Simulation summary

Calculations on a sheet of germanium(II) selenide (in-plane strain: +3%, biaxial) with DFT (PBE) yield an IP of 5.25 eV.

Calculations on a sheet of Al₂SeS with PBE+D3(BJ) yield an IP of 5.97 eV.

With HSE06@PBE, we obtain for a sheet of tin platinum selenide SnPtSe₄ (in-plane strain: +2%, biaxial) an IP of 6.07 eV.

Calculations on a sheet of In2GaSb3S9 with PW91 (remark: doubtful) yield an IP of 5.81 eV.

With HSEsol, we obtain for a sheet of copper indium ditelluride an IP of 5.37 eV.

With DFT (PBE), we obtain for a sheet of tungsten(IV) sulfide an IP of 5.71 eV.

Calculations on a sheet of SnSSe (+1.2% biaxial strain in its plane) with DFT (PBEsol) (remark: doubtful) yield an IP of 6.14 eV.

With HSE06@PBE, we obtain for a sheet of W₃S₅Se (uniaxial strain of +1.5% parallel to the shortest primitive vector) (remark: doubtful) an IP of 5.67 eV.

With DFT (PBE), we obtain for a sheet of elemental phosphorus (in-plane strain: -1.6%, biaxial) an IP of 4.99 eV.

Calculations on a sheet of indium gallium sulfide InGaS₂ with PBE0@PBE (remark: doubtful) yield an IP of 7.07 eV.

With DFT (PBE), we obtain for a sheet of HfZrS2Se2 an IP of 5.84 eV.

Calculations on a sheet of ZrSSe (+0.5% biaxial strain in its plane) with DFT (PBEsol) (remark: doubtful) yield an IP of 5.86 eV.

With DFT (PBEsol), we obtain for a sheet of molybdenum(IV) telluride an IP of 4.94 eV.

With DFT (PBE), we obtain for a sheet of diantimony tritelluride (uniaxial strain of +1.6% parallel to the shortest primitive vector, no Poisson relaxation) an IP of 5.05 eV.

With DFT (PBE), we obtain for a sheet of Zr₂Se₃S₃ (in-plane strain: -1%, biaxial) (remark: doubtful) an IP of 5.00 eV.

With DFT (PBE), we obtain for a sheet of As₂Sb₂SeS₃Te₂ (remark: doubtful) an IP of 5.89 eV.